reaction Ru(EtCp)* → Ru* + (EtCp)* on Al/Ru-terminated RuAl(110) by harmonic transition-state theory on rev-vdW-DF2 (remark: this method missed its lab check on barriers; DFT didn't follow the whole path) → log10 of the forward rate constant in s⁻¹ (200 °C) -7.8, log10 of the forward rate constant in s⁻¹ (300 °C) -4.1, log10 of the forward rate constant in s⁻¹ (400 °C) -1.5, log10 of the backward rate constant in s⁻¹ (300 °C, per site at unit coverages) 4.4
c-indium(III) oxide, nitrogen-titanium pair (N(O)–Ti(In)), charge state +2, at the In site coordinated by 6 O at 2.13–2.23 Å by r²SCAN → Bader charge of O (one atom 1.5 Å from the defect's centre) -0.89 e, Bader charge of O (one atom 2.3 Å from the defect's centre) -1.27 e, Bader charge of O (one atom 2.4 Å from the defect's centre) -1.27 e, Bader charge of O (one atom 2.5 Å from the defect's centre) -1.27 e, Bader charge of O (one atom 2.8 Å from the defect's centre) -1.28 e, Bader charge of In (mean over 3 atoms 3.1 Å from the defect's centre) 1.90 e
a-InZnO (In:Zn = 1:1), Zn atom (bonded to 4 O; 2.74 Å from the defect) at interstitial H (charge +1; as a hydroxyl; nearest metals In at 2.4 Å, Zn at 2.4 Å, In at 2.7 Å, Zn at 2.7 Å and In at 2.7 Å) by r²SCAN (remark: such values missed their lab check; a learned potential made the glass) → quadrupole coupling C_Q of ⁶⁷Zn -19.4 MHz, field-gradient asymmetry η 0.36
neutral loss of H₂O on electron ionization of gaseous NbF₅(OH₂) (products: NbF₅⁺ + H₂O + 2 e⁻) by CCSD(T)//ωB97X-D3(BJ) (remark: not checked against measurements) → thermochemical threshold energy at 0 K 14.10 eV
Si(100)-(2×1) with the dangling bond of each dimer atom saturated by H, band of the Si-H stretch of SiH bonded to three Si (4 modes per cell) at the reacting site before the step Si-H* + Mo(NtBu)2(NMe2)2 → Si-Mo(NtBu)2(NMe2)* + HNMe2, 1.2 nm² surface cell by rev-vdW-DF2 → harmonic wavenumber (intensity-weighted mean) 2082 cm-1
YF3(010) with one added YF3 unit, reaction Y* + F* + SiCl4(g) → YCl* + SiFCl3(g) at the added Y atom (originally bonded to 6 F), 1.66 nm² cell by HSE06-D3(BJ)//r2SCAN+rVV10 (remark: not checked against measurements) → reaction energy of the ligand's uptake -0.47 eV
gaseous NiI2 by ωB97M-V//ωB97X-D3(BJ) → ground-state spin multiplicity 3
clean monoclinic HfO₂(1̄11) surface, C atom (bonded to H and 2 C; one of 5 alike) of intact adsorbed aniline, adsorbed at a surface density of 0.76 × 10¹⁴ per cm² by r2SCAN ΔSCF on r2SCAN+rVV10 geometries (remark: not checked against measurements) → core-level C 1s binding-energy shift (relative to C bonded to H and 2 C in gaseous aniline, a mean over 5 such atoms) 0.08 eV, initial-state part of the C 1s shift (relative to C bonded to H and 2 C in gaseous aniline, a mean over 5 such atoms) 1.26 eV, final-state (screening) part of the C 1s shift (relative to C bonded to H and 2 C in gaseous aniline, a mean over 5 such atoms) -1.18 eV
amorphous indium gallium zinc oxide with an atomic ratio of In:Ga:Zn = 1:3:6, O atom (bonded to 2 Ga and 1 Zn; 2.87 Å from the defect) (the higher in shift of 2 such) at an O vacancy holding one H (charge +1; as H on metal; the missing O was bonded to 1 Ga and 3 Zn; nearest metals Ga at 1.8 Å, Zn at 2.0 Å, Zn at 2.3 Å, Zn at 2.8 Å and Ga at 3.4 Å) by r²SCAN (remark: not checked against measurements; a learned potential made the glass; without the cell's charged background, about 0.2 eV higher per unit of positive charge; with the core hole its sign may differ) → initial-state O 1s binding-energy shift (relative to its element's mean in the defect-free film) 0.51 eV, initial-state O 1s binding-energy shift (relative to the same atom without the defect) 0.27 eV
bare rutile TiO2(110), reaction Ti* + Hdmae(g) → Ti(dmae)* + H* (on O) (dmae = 2-dimethylaminoethoxide) at a top Ti atom (originally bonded to 5 O), 1.15 nm² cell by HSE06-D3(BJ)//r2SCAN+rVV10 (remark: not checked against measurements; sensitive to the slab's thickness) → reaction energy of the ligand's uptake -2.29 eV
zinc blende AlN with In on 8.33% of the cation sites and La on 8.33% of the cation sites, stress-free, one quasi-random Al40In4La4N48 cell by r2SCAN+rVV10 (remark: not checked against measurements) → energy relative to the wurtzite phase 46.4 meV per formula unit
MeOH adsorbed on hydroxylated α-Al2O3(1-102), with 4.1 terminal OH and 4.1 bridging OH per nm², not dissociated, surface concentration 0.82E14 cm-2 by r2SCAN+rVV10 → net Bader charge on the adsorbate -0.05 e, vacuum level shift on adsorption -0.35 eV
cubic Ga₃AlP₄ [#215], substitutional iron impurity at the gallium site, atomically ordered alloy by DD-RSH-CAM → distance from the Fe atom to its nearest neighbour, P (charge 0) 2.38 Å, displacement of the Fe atom from the lattice site (charge 0) 0.00 Å, distance from the Fe atom to its nearest neighbour, P (charge -1) 2.41 Å, displacement of the Fe atom from the lattice site (charge -1) 0.00 Å
cubic niobium [#229], freestanding 1.17 nm (110) film, 5 atomic layers thick, top surface covered by an ordered nitrogen overlayer at 6.4 atoms nm⁻², T = 300 K, current ∥ [001] by PBEsol on rescaled r2SCAN geometries (remark: not checked against measurements; functionals differ widely on its moments) → ballistic conductance per width (Fermi level shifted by -0.2 eV) 20.3 G₀/nm, ballistic conductance per width (Fermi level shifted by -0.1 eV) 20.7 G₀/nm, ballistic conductance per width (Fermi level shifted by +0.1 eV) 19.2 G₀/nm, ballistic conductance per width (Fermi level shifted by +0.2 eV) 18.3 G₀/nm
α-cristobalite SiO2(101) with 4.9 single silanols per nm², band of the Mo-N stretch of N bonded to two C and Mo (one mode per cell) at the reacting site after the step O-H* + Mo(NtBu)2(NMe2)2 → O-Mo(NtBu)2(NMe2)* + HNMe2, 1.6 nm² cell by GGA-PBEsol (remark: such values missed their lab check in r2SCAN+rVV10; the product may have lower forms) → harmonic wavenumber 575 cm-1
a-InGaO (In:Ga = 1:5), O atom (of a hydroxyl; neighbours Ga at 1.88 Å (which has 4 O), Ga at 1.89 Å (5 O); H at 1.043 Å; 1.04 Å from the defect) at interstitial H (charge +1; as a hydroxyl; nearest metals Ga at 2.3 Å, Ga at 2.6 Å, Ga at 2.8 Å, Ga at 2.8 Å and Ga at 2.8 Å) by r²SCAN (remark: not checked against measurements; a learned potential made the glass; without the cell's charged background, about 0.2 eV higher per unit of positive charge; with the core hole its sign may differ) → initial-state O 1s binding-energy shift (relative to its element's mean in the defect-free film) 1.05 eV, initial-state O 1s binding-energy shift (relative to the same atom without the defect) 1.45 eV
hydroxylated monoclinic ZrO2(-111), with 4.5 bridging OH per nm², band of the O-H stretch of OH bonded to Hf and two Zr (one mode per cell) at the reacting site before the step O-H* + O-HfCl3* → (O)2HfCl2* + HCl (earlier: HfCl4 binds at O-H and loses Cl as HCl), 1.3 nm² cell by r2SCAN+rVV10 → mean length of the stretching bonds 0.967 Å, Cartesian force constant between the bond's two atoms (along the bond) 47.0 eV/Å²
tetragonal tin dioxide [#136], rutile phase by r²SCAN → lattice constant a 4.762 Å, lattice constant c 3.203 Å [measured: a = 4.73, c = 3.18 Å (cassiterite)]
the reaction Me-amd* → CH3NC(CH3)NCH2* + H* on Ru(10-15) precovered with 17.7 Si per nm², 1.35 nm² cell, Me-amd: N,N'-dimethylacetamidinate by r2SCAN+rVV10//rev-vdW-DF2 (remark: the same calculation in rev-vdW-DF2 missed its lab check on clean surfaces' barriers; the surface itself rearranges; the layer rearranges into a lower form than its reference; the layer is metastable; a lower path, on which other bonds change too, may exist) → activation barrier from the adsorbed reactant 1.70 eV
amorphous In-Ga-Zn oxide (In:Ga:Zn = 4:1:1), O atom (bonded to 2 In and 1 Ga; 3.11 Å from the defect) at interstitial H (charge -1; as a hydroxyl; nearest metals Zn at 2.4 Å, In at 2.7 Å, In at 3.1 Å, Ga at 3.1 Å and Ga at 3.2 Å) by LAK on r2SCAN geometries (remark: such values missed their lab check; a learned potential made the glass; it may ionize in a larger cell; metals trap two of the electrons, and in HSE06 such forms are almost never as stable as charge +1; includes a lasting rearrangement of the glass) → quadrupole coupling C_Q of ¹⁷O 4.74 MHz
bare Ge(100), with buckled dimers (p(2×2)), Zr atom (in C6H18N3Zr; bonded to 3 N, and to 2 Ge of the surface) of the adsorbed product of the step Zr(NMe2)4 → Zr(NMe2)3* + NMe2*, coverage 0.78 per nm² by r2SCAN+rVV10 (remark: the product may have lower forms) → shortest bond length Zr-N 2.01 Å, longest bond length Zr-N 2.25 Å, shortest bond length Zr-Ge (to the surface) 2.72 Å, longest bond length Zr-Ge (to the surface) 3.22 Å, height above the adsorbate-free surface's top heavy atom 1.5 Å
aluminum nitride, boron-hafnium pair (B(Al)–Hf(Al)), defect charge -1, C1 point symmetry by r²SCAN (remark: the ground state's spin is unsure) → mean distance from B to 3 N neighbours (for the defect's B) 1.660 Å, net spin moment 0 μB
gas-phase reaction W(CH₃O)₂F₄ + CH₃OH → W(CH₃O)₃F₃ + HF by PW6B95-D3(BJ)//ωB97X-D3(BJ) (remark: the same calculation in ωB97M-V missed its lab check on transition metals' reaction enthalpies) → reaction enthalpy at 298 K 3.6 kJ/mol
cation-codoped polar orthorhombic ZrO₂ containing Ge (3.12% of cation sites) and Sn (3.12% of cation sites), cell and ions relaxed to zero stress, single Zr₃₀GeSnO₆₄ SQS cell by GGA-PBEsol (remark: not checked against measurements) → lattice constant a 5.271 Å, lattice constant b 5.040 Å, lattice constant c 5.067 Å
extra Cl atom on RhAl(110) (Al/Rh termination) at a pre-existing Cl coverage of 6.9 nm⁻², supercell area of 1.01 nm² by RPBE//rev-vdW-DF2 (remark: the same calculation in rev-vdW-DF2 missed its lab check on clean surfaces) → adsorption energy (negative if bound) -2.56 eV, change in adsorption energy from the clean surface (positive if weaker) 0.45 eV
cubic MgZn₇Se₈ [#216], interstitial silicon atom, atomically ordered alloy, growth limit most favourable to defect formation, silicon chemical potential of 0 eV measured from the element by r2SCAN with HSE06 band edges (remark: a lower state may be missing; an unsure finite-size correction; not checked against measurements) → formation energy with Fermi level at valence band top (charge +3) 0.84 eV
cubic iridium [#225], (111) cleavage through a layer of substitutional Ti on Ir sites, 3.91 Ti atoms/nm² (1 per 4 primitive surface cells), charge-neutral supercell, cleaved between atomic layers 2.22 Å apart by r²SCAN (remark: this method missed its lab check) → change in the relaxed work of separation per Ti atom (its segregation energy from the crystal to the new surface, negative if it embrittles) 0.43 eV, relative change in the relaxed work of separation (from the pure crystal's) 5.4 %
reaction Cu(acac)2* → Cu(CH3C(O)CHC(CH2)O)(acac)* + H* on Al-terminated θ-CuAl2(001) precovered with 16.4 H per nm², 1.83 nm² cell, acac: acetylacetonate by RPBE//rev-vdW-DF2 (remark: the barrier may be too high, as the path starts above the reactants' lowest state; the surface itself rearranges; the layer rearranges into a higher form than its reference, and a lower one may exist; may include a further rebuilding of the surface) → energy of the transition state relative to the gas-phase reactant 0.90 eV
3C-silicon carbide, substitutional gallium impurity at the carbon site, 1 × 10^20 defects per cm^3, each with charge +1 and 2 unpaired electrons, no phonon scattering by free carriers by r2SCAN + T-matrix and Boltzmann transport (remark: this method missed its lab check on dopants that give free carriers; the defect's scattering is probably a little low; leaves out scattering by the defect's spin or reorientation; may not be converged in the phonon mesh; rough, as its electronic state depends on the k-points) → lattice thermal conductivity at 200 K 219 W/(m K), lattice thermal conductivity at 400 K 135 W/(m K), lattice thermal conductivity at 600 K 101 W/(m K)
amorphous HfO₂ on an amorphous In₂O₃ substrate, O atom (bonded to 2 In at 2.13 to 2.15 Å and 2 Hf at 2.18 to 2.25 Å; 2.3 Å from the defect's centre; 0.3 Å into the amorphous In2O3 from the interface) at an O vacancy (charge +2; 1.3 Å into the amorphous In2O3 from the interface) in a stack by PBEsol ΔSCF on HSE06 geometries (remark: atoms' shifts narrowly missed their lab check; one small model of the interface; includes a wider rearrangement of the stack) → core-level O 1s binding-energy shift (relative to the mean line inside the amorphous In2O3 without the defect) 0.71 eV, initial-state part of the O 1s shift (relative to the mean line inside the amorphous In2O3 without the defect) 0.49 eV, final-state (screening) part of the O 1s shift (relative to the mean line inside the amorphous In2O3 without the defect) 0.22 eV
a-GaZnO (Ga:Zn = 1:2), Ga atom (bonded to 4 O at 1.85 to 1.89 Å), pristine structure from quench run 7 by r2SCAN with semicore states (remark: such values missed their lab check; a learned potential made the glass; the sign means little, as η is near 1) → quadrupole coupling C_Q of ⁷¹Ga -11.8 MHz
vacant O site near the boundary between HfO₂ and GaN(0001), GaN(0001̄)/a-HfO₂, N face, interface 2, 1.9 Å into a-HfO₂, site coordinated by 2 Hf by HSE06 (remark: one site in one model; this method missed its lab check) → isotropic Hf-177 hyperfine coupling of the atom with the most spin (charge state -1) 199.0 MHz